First-principles data

We ran r2SCAN+rVV10 on a surface O atom (bonded to Si, and to N of the adsorbate; 0.1 Å above the adsorbate-free surface's top heavy atom) beside reacted atomic N (turned into NH (with H from the slab, on O)) on α-cristobalite SiO2(101) slab with single (Q3) silanols at a coverage of 4.9 nm⁻² (at a coverage of 0.61/nm²) (remark: other products may be lower) and found that its bond distance R(O–Si) is 1.67 angstrom and its O–N(ads) bond length is 1.36 angstrom.